First-principles data

At the DD-PBE0 on HSE06 geometries level, niobium on the silicon site in 4H-carborundum (4H polytype, charge -1, spin 1, on the quasi-cubic site of Si, about C3v symmetry, nucleus: C with 4 Si at 1.88 Å, 4.24 Å from the atom with the most spin, mean of 6 alike) shows an isotropic ¹³C hyperfine coupling a of 5.25 MHz, an axial ¹³C hyperfine coupling b (A∥ = a + 2b) of 0.44 MHz and a net spin on the atom (in its Voronoi cell) of 0.008 electrons. At the DD-PBE0 on HSE06 geometries level, a beryllium–boron defect pair (Be(C)–B(C)) in cubic C (carbon) (Fd-3m, #227) (charge 0, spin 1/2, about Cs symmetry, nucleus: C with 3 C at 1.50 to 1.52 Å and 1 Be at 1.68 Å, with the most spin) (remark: probably depends on the cell's size) shows an isotropic ¹³C hyperfine coupling a of 37.9 MHz, an axial ¹³C hyperfine coupling b (A∥ = a + 2b) of 28.0 MHz and a net spin on the atom (in its Voronoi cell) of 0.216 electrons.